Calculated properties

amorphous In-Zn oxide (In:Zn = 5:1), O atom (bonded to 5 In; 3.96 Å from the defect) at interstitial H (charge +1; as a hydroxyl; nearest metals In at 2.6 Å, In at 2.7 Å, In at 2.7 Å, In at 2.8 Å and In at 3.0 Å)
functional: HSE06 on r2SCAN geometries
remark: such values missed their lab check; a learned potential made the glass
¹⁷O QCC (C_Q): -2.02 MHz

Ru(0001) (clean surface), surface Ru atom (bonded to 9 Ru, and to O of the adsorbate; level with the adsorbate-free surface's top heavy atom) beside intact adsorbed EtCOOH, at a coverage of 0.99/nm²
functional: PBEsol ΔSCF on r2SCAN+rVV10 geometries
remark: its lab check passed, but had no case like this
E_B(Ru 3d5/2) (E_F = 0, calibrated to one experimental line): 279.90 eV
binding energy offset of the ruthenium 3d5/2 photoemission peak from the substrate's own peak: -0.09 eV

amorphous In-Ga-Zn oxide (In:Ga:Zn = 2:1:1), Ga atom (bonded to 4 O; 3.86 Å from the defect) at interstitial H (charge -1; as H on metal; nearest metals In at 1.8 Å, Zn at 2.0 Å, In at 2.8 Å, In at 2.9 Å and Ga at 2.9 Å)
functional: HSE06 on r2SCAN geometries
remark: such values missed their lab check; a learned potential made the glass; usually not the lowest form at this charge
gallium-71 quadrupolar coupling C_Q: 11.6 MHz

a Si dangling bond (backed by three Si) near the interface of SiO2 on Si0.75Ge0.25(001) strained to Si, 0.8 Å into the Si0.75Ge0.25 from interface 2, total charge 0, reaction: Si-H + H′2 → Si-H′ + HH′
functional: r2SCAN+rVV10
remark: one path at one site in one model; the same calculation in HSE06 missed its lab check
energy barrier from the initial state to the transition state: 2.45 eV
reverse activation energy: 2.45 eV
total-energy change from initial to final state: 0.00 eV

pair of neutral Ti and Mo atoms in vacuum, lowest-lying state found, unrestricted orbitals
functional: scalar-relativistic Hartree-Fock
remark: unlike r2SCAN's
twice the total spin projection (2S_z) at 0.45 Å: 0.00
twice the total spin projection (2S_z) at 0.8 Å: 2
twice the total spin projection (2S_z) at 1.4 Å: 2
twice the total spin projection (2S_z) at 1.5 Å: 2

amorphous InZnO_x (In/Zn = 1/1), O atom (bonded to 2 In and 2 Zn; 3.55 Å from the defect) at an O vacancy (charge 0; the missing O was bonded to 4 In; nearest metals In at 1.9 Å, In at 2.1 Å, In at 2.2 Å, In at 2.4 Å and Zn at 3.5 Å)
functional: LAK on r2SCAN geometries
remark: such values missed their lab check; a learned potential made the glass; it may ionize in a larger cell
¹⁷O QCC (C_Q): -3.82 MHz

Si-N bond-breaking reaction in wet etching of silicon nitride by aqueous F⁻ (cluster model Si(NH₂)₂F-NH₂), 3 additional explicit water molecules, 1 M etchant, associative mechanism
functional: LC-ωPBE-D3(BJ)/SMD//B3LYP-D4
remark: this method missed its lab check
Gibbs energy ΔG of transition state 3 (silicon–fluorine bond formation) at 25 °C with respect to the reactants at infinite separation: 81.0 kJ mol⁻¹
ΔG(separated reactants → adduct Int4) at 25 °C: 40.9 kJ mol⁻¹
ΔG(TS4) vs. separated reactants (Si–N cleavage, 25 °C): 51.5 kJ mol⁻¹
G(product complex) − G(separated reactants) at 25 °C: -17.7 kJ mol⁻¹

initially clean Cu(111) surface with H at a coverage of 6.1 × 10¹⁴ cm⁻², recoil ejection of H from the surface, T = 0 K, cell area A = 0.66 nm², E_recoil = 2.816 eV, outward and ⊥ surface, outermost H bound to 3 substrate Cu atoms, single trajectory
functional: r2SCAN molecular dynamics
peak retarding force on the recoiling hydrogen atom: 1.99 eV/Å
height gained by the hydrogen atom at the force maximum: 0.89 angstrom
exit angle relative to the surface normal as the hydrogen breaks free: 3 °
kinetic energy of H parallel to the surface at the moment of escape: 0.00 eV
slab kinetic energy as the H atom clears the surface: 0.01 eV
Δr_max of the slab atoms as the ejected H comes clear: 0.02 angstrom

gas-phase ligand exchange RuCp2 + AlH3 → RuHCp + AlH2Cp
functional: r2SCAN-D4//ωB97X-D3(BJ)
remark: not checked against measurements
enthalpy change from reactants to products at 298 K: 271.7 kJ mol⁻¹

α-quartz silica in P3₂21, defect pair of interstitial O and H in an interstitial position, N↑ − N↓ equivalent to 0 μB at q = +1 and 1 μB at q = 0, higher-lying local minimum at q = 0
functional: DD-r2SCAN
remark: a lower electronic state was found; such values missed their lab check
vertical emission energy for radiative electron capture at charge state +1: 1.08 eV
vertical optical ionization energy, hole to the valence band, initial charge state +1: 9.50 eV

wurtzite GaN in P63mc, Br on N's site, charge +2, no free-carrier scattering, 1e20 defects/cm³, averaged over directions
functional: HSE06 (partly with r2SCAN force constants) + T-matrix and Boltzmann transport
remark: the same calculation in r2SCAN missed its lab check on dopants that give free carriers; the defect's scattering is probably a little low
lattice thermal conductivity κ_L at 200 K: 149 W/mK
lattice thermal conductivity κ_L at 400 K: 78.4 W/mK
lattice thermal conductivity κ_L at 600 K: 56.5 W/mK

O-doped wurtzite AlN with O on 6.25% of anion sites and charge-compensating vacancies on 2.08% of cation sites, (0001) thin film biaxially strained by -1%, Al₄₇N₄₅O₃ simulation cell
functional: r2SCAN+rVV10
average effective coordination number of Al: 4.0
mean bond length at Al sites: 1.873 angstrom
average effective coordination number of N: 4.0
mean bond length at N sites: 1.876 angstrom
average effective coordination number of O: 3.0
mean bond length at O sites: 1.813 angstrom

Al(C₂H₅) on the Al/Sc-terminated (111) surface of Al₃Sc
functional: rev-vdW-DF2
sum of net atomic Bader charges over the adsorbate: 0.41 e
work function change upon adsorption at one adsorbate per 1.16 nm²: -0.17 eV
highest unscaled harmonic adsorbate frequency ω_max: 2986 cm⁻¹

(0001) face of beta-Si₃N₄ carrying 6.0 NH₂ and 6.0 NH groups per square nanometer, etch step (*N)2(*NH)GeF + HCl(g) → (*N)2GeClF···*NH2 (HCl adding across the Ge-N back bond (to *NH); Ge in place of the reacting Si atom), A_cell = 1.50 nm²
functional: RPBE//r2SCAN+rVV10
remark: r2SCAN+rVV10 missed its lab check on barriers; a higher saddle may lie on the way
saddle-point energy relative to the separated-reactant asymptote: 0.76 eV
reverse barrier from an intermediate: 0.88 eV

hydroxylated α-Al₂O₃(0001) surface with 15.3 bridging OH groups per nm², C atom (in C9H17N2Zr; bonded to 3 H and N; one of 4 alike) of the adsorbed product of the step O-H* + ZrCp(NMe2)3 → O-Zr(C5H5)(NMe2)2* + HNMe2, at a coverage of 0.73/nm²
functional: r2SCAN+rVV10
remark: the product may have lower forms
length of the shortest carbon–hydrogen bond: 1.09 angstrom
distance from C to its farthest bonded H neighbor: 1.11 angstrom
C–N bond length: 1.44 angstrom
vertical position with respect to the top non-H surface atom prior to adsorption: 3.0 angstrom

cubic molybdenum in Im3̄m, unsupported (111) film with a thickness of 1.18 nm, made, 13-layer slab
functional: PBEsol + non-self-consistent spin-orbit coupling on rescaled r2SCAN geometries
N(E_F): 0.655 states/(eV atom)